Computed values

When A15 V$_3$Pt in Pm$\bar{3}$n is calculated with PBEsol, the formation energy is -0.5 eV atom⁻¹. We ran PBE on TaNbN in P4/nmm and found that its atomic volume is 13 A^3/atom. When MoRu$_2$Al in Fm$\bar{3}$m is calculated with LDA, the formation energy is -0.3 eV atom⁻¹. We ran PET-OMAD-S (machine-learned potential) on Ru4AlSi3 in Im-3m and found that its elastic-constant Debye temperature T$_D$ is 520.8 K. When Sc$_2$GaN$_3$ in I4/mmm is calculated with mBJ, the hole effective mass m$_h$* harmonically averaged over directions is 0.418 mₑ. When Ta2VN3 in P-6m2 is calculated with PET-MAD-S 1.6 (machine-learned potential), the modulus of rigidity (Hill average) is 235.3 GPa, the Young's modulus (Voigt–Reuss–Hill average) is 558.9 GPa, the c$_{11}$ is 593.9 GPa, the c$_{12}$ is 154.2 GPa, the c$_{13}$ is 107.3 GPa and the c$_{33}$ is 769.9 GPa. We ran PBE0@PBE on cubic diamond (C) ([001] axis strained uniaxially by +1.6%) and found that its theoretical lowest direct band-gap energy E$_{dir}$ is 7.428 eV. Experimentally, unstrained C (diamond, Fd-3m) has a smallest direct gap of 7.12 eV (onset of direct absorption, natural diamond, optical absorption). We ran PBEsol on NaTaN2 in R-3m (remark: doubtful) and found that its hole effective mass m$_h$* harmonically averaged over directions is 0.347 mₑ. We ran PBEsol on ordered Ta$_{0.5}$Nb$_{0.5}$ in P4/nmm and found that its mean ρ$_0$ × λ over crystal directions is 4.449 10⁻¹⁶ Ω m², its in-plane ρλ product is 4.559 10⁻¹⁶ Ω m², its c-axis resistivity–mean free path product is 4.244 10⁻¹⁶ Ω m², its Poisson's ratio (Voigt–Reuss–Hill average) is 0.378, its longitudinal wave velocity of the polycrystalline aggregate is 4.526 km/s and its isotropic aggregate V$_S$ is 2.004 km/s. We ran PBEsol on B$_2$AsSb in R3m ([0001] axis strained uniaxially by -0.75%) and found that its bulk modulus is 121 GPa. We ran MACE-MPA-0 (machine-learned potential) on L12 Ag$_3$In ((001) in-plane biaxial strain of -0.5%) (remark: without LO-TO splitting) and found that its maximum zone-center phonon frequency (no LO-TO splitting) is 134 1/cm. We ran PBE+D3 on rhombohedral Al$_4$C$_3$ ((0001) in-plane biaxial strain of -2.4%) and found that its theoretical lowest direct band-gap energy E$_{dir}$ is 2.016 eV.